When Al on Si's site next to F on O's site in ZrSiO4 (space group I41/amd) (in its lowest form at each charge) is calculated with DD-r2SCAN (remark: not checked against measurements), the lowest principal value of the elastic dipole (positive if it expands the crystal) (charge 0) is 2.1 eV, the middle principal value of the elastic dipole (positive if it expands the crystal) (charge 0) is 6.4 eV and the highest principal value of the elastic dipole (positive if it expands the crystal) (charge 0) is 11.9 eV.

When a defect pair of the Cu interstitial and a Zr-for-Hf substitution in monoclinic HfO2 (lowest-energy configuration for each charge state) is calculated with DFT-r2SCAN (remark: the supercell may bias an open shell's anisotropy; not checked against measurements), the lowest principal value of the elastic dipole (positive if it expands the crystal) (charge +2, Fermi level at the valence band top) is 3.2 eV, the middle principal value of the elastic dipole (positive if it expands the crystal) (charge +2, Fermi level at the valence band top) is 10.8 eV and the highest principal value of the elastic dipole (positive if it expands the crystal) (charge +2, Fermi level at the valence band top) is 14.2 eV.

When La on Ca's site next to Na on Ca's site in CaF2 (space group Fm-3m) (in its lowest form at each charge) is calculated with DFT-HSE06 (remark: not checked against measurements), the lowest principal value of the elastic dipole (positive if it expands the crystal) (charge 0) is 5.5 eV, the middle principal value of the elastic dipole (positive if it expands the crystal) (charge 0) is 5.7 eV and the highest principal value of the elastic dipole (positive if it expands the crystal) (charge 0) is 6.1 eV.

We ran DFT-r2SCAN on Ca on La's site next to a vacancy of O in rhombohedral LaAlO3 (space group R-3c) (in its lowest form at each charge) (remark: rough, as the host's stress is far from linear; not checked against measurements) and found that its lowest principal value of the elastic dipole (positive if it expands the crystal) (charge +1, Fermi level at the valence band top) is -6.1 eV, its middle principal value of the elastic dipole (positive if it expands the crystal) (charge +1, Fermi level at the valence band top) is -2.6 eV and its highest principal value of the elastic dipole (positive if it expands the crystal) (charge +1, Fermi level at the valence band top) is -2.1 eV.

When a defect pair of a Cl-for-C substitution and a B-for-Si substitution in 4H-SiC (space group #186) (lowest-energy configuration for each charge state) is calculated with DFT-r2SCAN (remark: not checked against measurements), the lowest principal value of the elastic dipole (positive if it expands the crystal) (charge +1, Fermi level at the valence band top) is 0.0 eV, the middle principal value of the elastic dipole (positive if it expands the crystal) (charge +1, Fermi level at the valence band top) is 6.5 eV and the highest principal value of the elastic dipole (positive if it expands the crystal) (charge +1, Fermi level at the valence band top) is 12.9 eV.

We ran DFT-HSE06 on a defect pair of a N-for-O substitution and a Ge-for-Y substitution in cubic Y2O3 (lowest-energy configuration for each charge state) (remark: not checked against measurements) and found that its lowest principal value of the elastic dipole (positive if it expands the crystal) (charge -2, Fermi level at the valence band top) is 8.3 eV, its middle principal value of the elastic dipole (positive if it expands the crystal) (charge -2, Fermi level at the valence band top) is 9.2 eV and its highest principal value of the elastic dipole (positive if it expands the crystal) (charge -2, Fermi level at the valence band top) is 14.1 eV.

When Y on Al's site next to a vacancy of Al in α-Al2O3 (space group R-3c) (in its lowest form at each charge) is calculated with DFT-HSE06 (remark: not checked against measurements), the lowest principal value of the elastic dipole (positive if it expands the crystal) (charge -3, Fermi level at the valence band top) is 21.7 eV, the middle principal value of the elastic dipole (positive if it expands the crystal) (charge -3, Fermi level at the valence band top) is 33.1 eV and the highest principal value of the elastic dipole (positive if it expands the crystal) (charge -3, Fermi level at the valence band top) is 43.7 eV.

We ran DFT-HSE06 on a defect pair of a Ti-for-Hf substitution and a B-for-Si substitution in hafnon (HfSiO4) (lowest-energy configuration for each charge state) (remark: not checked against measurements) and found that its lowest principal value of the elastic dipole (positive if it expands the crystal) (charge -1, Fermi level at the valence band top) is -16.5 eV, its middle principal value of the elastic dipole (positive if it expands the crystal) (charge -1, Fermi level at the valence band top) is -16.2 eV and its highest principal value of the elastic dipole (positive if it expands the crystal) (charge -1, Fermi level at the valence band top) is -16.1 eV.

When a defect pair of an Y-for-Al substitution and a Mg-for-Al substitution in AlN (lowest-energy configuration for each charge state) is calculated with DFT-r2SCAN (remark: not checked against measurements), the lowest principal value of the elastic dipole (positive if it expands the crystal) (charge -1, Fermi level at the valence band top) is 10.4 eV, the middle principal value of the elastic dipole (positive if it expands the crystal) (charge -1, Fermi level at the valence band top) is 29.3 eV and the highest principal value of the elastic dipole (positive if it expands the crystal) (charge -1, Fermi level at the valence band top) is 30.6 eV.

When Cl on O's site next to Zn on Ga's site in beta-Ga2O3 (space group C2/m) (in its lowest form at each charge) is calculated with DFT-HSE06 (remark: not checked against measurements), the lowest principal value of the elastic dipole (positive if it expands the crystal) (charge 0) is 10.4 eV, the middle principal value of the elastic dipole (positive if it expands the crystal) (charge 0) is 13.5 eV and the highest principal value of the elastic dipole (positive if it expands the crystal) (charge 0) is 14.6 eV.

We ran DFT-HSE06 on a defect pair of a Na-for-Mg substitution and a Li-for-Mg substitution in MgO (lowest-energy configuration for each charge state) (remark: the pair may not be bound; not checked against measurements) and found that its lowest principal value of the elastic dipole (positive if it expands the crystal) (charge -2, Fermi level at the valence band top) is 7.6 eV, its middle principal value of the elastic dipole (positive if it expands the crystal) (charge -2, Fermi level at the valence band top) is 7.7 eV and its highest principal value of the elastic dipole (positive if it expands the crystal) (charge -2, Fermi level at the valence band top) is 8.5 eV.

When F on O's site next to Sr on Hf's site in HfZrO4 (space group Pc) (an ordered alloy, in its lowest form at each charge) is calculated with DD-r2SCAN (remark: unreliable, as a carrier is only weakly bound; not checked against measurements), the lowest principal value of the elastic dipole (positive if it expands the crystal) (charge -3, Fermi level at the valence band top) is 12.4 eV, the middle principal value of the elastic dipole (positive if it expands the crystal) (charge -3, Fermi level at the valence band top) is 18.5 eV and the highest principal value of the elastic dipole (positive if it expands the crystal) (charge -3, Fermi level at the valence band top) is 37.5 eV.